{"formula": "Sr₂MnTeO₆", "sg": "No. 87", "xc": "PBEsol+DMFT", "remark": "not the ground state", "largest long-lived d-shell local moment in the paramagnetic state [μB]": 4.770, "largest instantaneous d-electron local moment [μB]": 4.794}
{"formula": "TlPS2TeSe", "sg": "P1", "xc": "DFT-PBEsol", "B0 [GPa]": 20}
{"formula": "MgIr₂Al₃", "sg": "No. 123", "xc": "DFT-r2SCAN", "calculated energy band gap [eV]": 0.00}
{"formula": "MgSc3Mn2", "sg": "P4/mmm", "xc": "DFT-r2SCAN", "remark": "doubtful: it relaxed to a cell whose proportions differ from the given one's by over 8%", "B0 [GPa]": 55}
{"formula": "Zr2CS MAX phase", "sg": "P63/mmc", "xc": "MACE-MPA-0 (machine-learned potential)", "ΔHf [eV atom⁻¹]": -1.38}
{"formula": "ordered Sc₀.₅In₀.₂₅Ga₀.₂₅N", "sg": "No. 65", "xc": "DFT-r2SCAN", "remark": "without LO-TO splitting", "ω_max(Γ) [1/cm]": 647}
{"formula": "Cs₂AuBr", "sg": "No. 166", "case": "lattice parameters set to Cs₂AuCl values", "xc": "B1WC", "calculated minimum vertical band gap [eV]": 3.984}
{"formula": "CaCdZnO3", "sg": "P21/m", "xc": "DFT (LDA)", "me* [m₀]": 0.23}
{"formula": "CuSnS3", "sg": "R-3", "case": "-2.25% uniaxial strain along [0001], other dimensions held", "xc": "optB88-vdW", "density of states within about 0.2 eV of the Fermi energy [states/eV per atom]": 0.737}
{"formula": "RaSrPd₂O₆", "sg": "No. 156", "xc": "DFT-r2SCAN", "ΔHf [eV atom⁻¹]": -1.58}
{"formula": "CS₂", "sg": "No. 205", "xc": "DFT (LDA)", "ΔHf [eV atom⁻¹]": 0.35}
{"formula": "CaScZn₄", "sg": "No. 47", "case": "(001)-plane biaxial strain: +2%", "xc": "DFT-PBEsol", "remark": "without LO-TO splitting", "ω_max(Γ) [1/cm]": 221}
{"formula": "CdHg3H4Br4", "sg": "P1", "xc": "DFT (LDA)", "me* [m₀]": 0.42}
{"formula": "MgYPd₄", "sg": "No. 216", "xc": "HSEsol", "calculated energy band gap [eV]": 0.00}
{"formula": "VCu", "sg": "No. 65", "case": "lattice parameters set to VIr values", "xc": "LAK", "density of states within about 0.2 eV of the Fermi energy [states/eV per atom]": 1.302, "mean magnitude of the group velocity on the Fermi surface [10⁵ m/s]": 1.818}
{"formula": "Ag2CdGeS4", "sg": "I-42m", "xc": "DFT-PBEsol", "remark": "without LO-TO splitting", "ω_max(Γ) [1/cm]": 364}